Computed values

Within r²SCAN, the Sc3Ru2Co(110) surface [P4/mmm, tetragonal] (8.9 Å thick layer) is found to have a computed bandgap of 0.0 eV.

The (110) surface of MgAuIn [F-43m] (9.1 Å film) was studied in TASK, where its computed bandgap equals 0.0 eV.

The (010) surface of Ca2NiCuSn4 [Amm2] (4.4 Å film) was studied in r2SCAN+rVV10, where its computed bandgap equals 0.0 eV.

Within HISS, the HfZr4C5(110) surface [I4/mmm, tetragonal] (4.7 Å thick layer) is found to have a computed bandgap of 0.0 eV.

The (001) surface of Sc4BBi2 [I4/mmm] (7.5 Å film) was studied in HISS+SOC, where its computed bandgap equals 0.0 eV.

Co3PdNi2 [P3m1, trigonal] was studied in r2SCAN+rVV10, where its computed bandgap equals 0.0 eV.

Within HSE06, the PtNi2(010) surface [C2/m, monoclinic] (5.5 Å thick layer) is found to have a computed bandgap of 0.0 eV.

the Nb3Au(110) surface [P4/mmm, tetragonal] (7.1 Å thick layer) was studied in HISS, where its computed bandgap equals 0.0 eV. As measured, bulk Nb3Au (phase not stated) has a band gap of 0 eV (a metal, no gap).

Within r²SCAN, the tristrontium diphosphide(10-10) surface [P-3m1, trigonal] (8.8 Å thick layer) is found to have a computed bandgap of 0.2 eV.

the NiAu2Sb6(11-20) surface [P-31m, trigonal] (6.8 Å thick layer) was studied in HSE06 (remark: doubtful: the gap is so narrow that the bands may be crossed or inverted), where its computed bandgap equals 0.1 eV.

CrNi4 [I4/m, tetragonal] was studied in optB88-vdW, where its computed bandgap equals 0.0 eV.

the Rh2Au3Zn4(10-10) surface [P-3m1, trigonal] (11.1 Å thick layer) was studied in HSE06, where its computed bandgap equals 0.0 eV.

Na3Cu3P2S8 [P1, triclinic] was studied in HSEsol, where its computed bandgap equals 3.1 eV.

the CuIn2Sn2(110) surface [C2/c, monoclinic] (11.2 Å thick layer) was studied in HSE06, where its computed bandgap equals 0.0 eV.

Within r²SCAN, U2AsN2 [P-3m1, trigonal] is found to have a computed bandgap of 0.0 eV.

Within PBEsol, the Tl2Cu2GeTe4(110) surface [Fmm2, orthorhombic] (4.1 Å thick layer) is found to have a computed bandgap of 0.4 eV.

Within r2SCAN+SOC, the Ba3Sr(001) surface [Cmcm, orthorhombic] (13.7 Å thick layer) is found to have a computed bandgap of 0.0 eV.

Within PBEsol+DMFT, the Ti2Co7(001) surface [Fmmm, orthorhombic] (5.8 Å thick layer) is found to have a computed bandgap of 0.0 eV.

Within HSE03, the Hf3RhS6(11-20) surface [R-3, rhombohedral] (9.1 Å thick layer) is found to have a computed bandgap of 0.0 eV.

FePdSb4 [P21/c, monoclinic] was studied in HSE06, where its computed bandgap equals 0.0 eV.

Within r²SCAN, Ti5VPd3 [Fmm2, orthorhombic] is found to have a computed bandgap of 0.0 eV.

Fe2Sb3 [R-3c, rhombohedral] was studied in PBEsol, where its computed bandgap equals 0.0 eV.

The (11-20) surface of ZrFeSb [P63mc] (6.5 Å film) was studied in HSE06, where its computed bandgap equals 0.0 eV.

the Ta2WMo6(001) surface [C2/m, monoclinic] (9.8 Å thick layer) was studied in r²SCAN, where its computed bandgap equals 0.0 eV.